1. Sn2Ge3SiN8 (R3m, no. 160), +1.5% strain applied along the [0001] axis: r2SCAN lowest optical-branch frequency at the BZ center (negative for an imaginary mode) 117.4 1/cm, average lattice thermal conductivity at 300 K 10.38 W/m·K, κL perpendicular to c at 300 K 11.14 W/m·K, lattice thermal conductivity (κxx + κyy + κzz)/3 at 300 K with one isotope per element 10.57 W/m·K
2. WZrS2Se2 (P3m1), -0.8% biaxial strain in the (0001) plane: r²SCAN+rVV10 lowest optical-branch frequency at the BZ center (negative for an imaginary mode) 21.11 1/cm
3. WNb2Rh3 (P4/mmm, no. 123): r2SCAN lowest optical-branch frequency at the BZ center (negative for an imaginary mode) 78.34 1/cm
4. RbAg2RhF6 (R-3, no. 148): WC lowest optical-branch frequency at the BZ center (negative for an imaginary mode) 60.47 1/cm
5. IrAgCu2Al4 (Cmm2, no. 35): PET-OMat-S (machine-learned potential) lowest optical-branch frequency at the BZ center (negative for an imaginary mode) 58.77 1/cm
6. Ca2La2Ag2SeS5 (Cm, no. 8): SevenNet-0 (machine-learned potential) lowest optical-branch frequency at the BZ center (negative for an imaginary mode) 32.78 1/cm
7. TiCoAg (I4mm, no. 107): HSE06 (remark: doubtful: differences from other cells or methods may come from unequal k-meshes, smearings or other settings) lowest optical-branch frequency at the BZ center (negative for an imaginary mode) 147.5 1/cm
8. BaRhCoAs2 (I-4m2, no. 119): r2SCAN lowest optical-branch frequency at the BZ center (negative for an imaginary mode) 86.34 1/cm
9. TiNbIn (I4mm, no. 107): HSE06 lowest optical-branch frequency at the BZ center (negative for an imaginary mode) 167.0 1/cm
10. La2RhAu (R3m): PET-MAD-S 1.6 (machine-learned potential) lowest optical-branch frequency at the BZ center (negative for an imaginary mode) 62.33 1/cm
11. In4GaAs3Sb2 (R3m), +1.5% biaxial strain in the (11-20) plane, other dimensions held: PET-OMAD-S (machine-learned potential) lowest optical-branch frequency at the BZ center (negative for an imaginary mode) 27.39 1/cm
12. Na3In2GaO6 (P-31m, no. 162), -2% strain applied along the [0001] axis: r2SCAN lowest optical-branch frequency at the BZ center (negative for an imaginary mode) 94.34 1/cm, relative permittivity εr (electronic contribution, averaged over directions) 3.468, long-wavelength index of refraction (isotropic average) 1.862, birefringence (ne − no) -0.203